At the RPBE level, Al2O3 (space group R-3c) (corundum-type structure, in compression along [10-10], other stresses relaxed) (remark: not checked against measurements; in r2SCAN an instability sets in before the peak; the crystal gives way abruptly) shows a compressive σ_ideal (Cauchy stress, first peak) of 161.4 GPa and a compressive ε_eng at σ_peak of 24.5 %. At the r²SCAN level, AlN (space group P6_3mc) (wurtzite structure, in compression along [0001], other stresses relaxed) (remark: not checked against measurements) shows a compressive σ_ideal (Cauchy stress, first peak) of 18.2 GPa, a compressive ε_eng at σ_peak of 8.6 % and an ideal strength to Young's modulus ratio of 0.053. According to RPBE, Rh (space group Fm-3m) (in compression along [111], other stresses relaxed) (remark: not checked against measurements; in r2SCAN an instability sets in before the peak) has a compressive σ_ideal (Cauchy stress, first peak) of 68.2 GPa and a compressive ε_eng at σ_peak of 15 %. According to RPBE, SiC (space group P6_3mc) (4H polytype, in compression along [2-1-10], other stresses relaxed) (remark: not checked against measurements; in r2SCAN an instability sets in before the peak) has a compressive σ_ideal (Cauchy stress, first peak) of 127.8 GPa and a compressive ε_eng at σ_peak of 20 %. According to GGA-PBEsol, LiNbO3 (space group R3c) (LiNbO3-type structure, in compression along [10-10], other stresses relaxed) (remark: not checked against measurements; in r2SCAN an instability sets in before the peak) has a compressive σ_ideal (Cauchy stress, first peak) of 47.4 GPa and a compressive ε_eng at σ_peak of 21 %. According to r²SCAN, InP (space group F-43m) (in compression along [111], other stresses relaxed) (remark: not checked against measurements) has a compressive σ_ideal (Cauchy stress, first peak) of 18.9 GPa, a compressive ε_eng at σ_peak of 23.1 % and an ideal strength to Young's modulus ratio of 0.169. According to r²SCAN, Ge (space group Fd-3m) (in compression along [100], other stresses relaxed) (remark: not checked against measurements) has a compressive σ_ideal (Cauchy stress, first peak) of 10.0 GPa, a compressive ε_eng at σ_peak of 18 % and an ideal strength to Young's modulus ratio of 0.099. At the r²SCAN level, NiSi (space group Pnma) (MnP-type structure, axes b < a < c, in compression along [001], other stresses relaxed) (remark: not checked against measurements; the functionals may not fail in the same way; not well converged with the k-mesh, so an early peak may not be real) shows a compressive σ_ideal (Cauchy stress, first peak) of 9.94 GPa, a compressive ε_eng at σ_peak of 8 % and an ideal strength to Young's modulus ratio of 0.066.